Calculated properties

With r2SCAN meta-GGA, we obtain for Na replacing Mo in orthorhombic MoN in Pnma, #62 a Bader charge on Na of 0.81 e, a Na site moment, m(Na) of 0 μ_B, a relaxation volume ΔV_rel of 0.3 Å3, a d_min(Na-N) of 2.20 Å and a d_min(Na-Mo) of 2.75 Å.